Simulation summary

Task: estimate the r2SCAN+rVV10 result for tetragonal P42/nmc Hf0.5Zr0.5O2 with Sc and Ta substituting 3.12% and 3.12% of the cations, respectively (cell and ions relaxed to zero stress, single Hf15Zr15ScTaO64 SQS cell).
Answer: mean Born effective charge of Sc 4.05 e, mean Born effective charge of Hf 5.33 e, mean Born effective charge of Zr 5.40 e, mean Born effective charge of Ta 6.20 e and mean Born effective charge of O -2.68 e

Task: estimate the r2SCAN+rVV10 result for Pca2₁ Hf0.5Zr0.5O2 with 12.5% Sc on cation sites, compensated by vacancies on 3.12% of O sites ((001) layer biaxially strained by -2%, one Hf14Zr14Sc4O62 quasirandom cell, no configurational averaging) (remark: the polar phase is strongly distorted).
Answer: mean Born effective charge of Sc 3.93 e, mean Born effective charge of Hf 5.19 e, mean Born effective charge of Zr 5.32 e and mean Born effective charge of O -2.63 e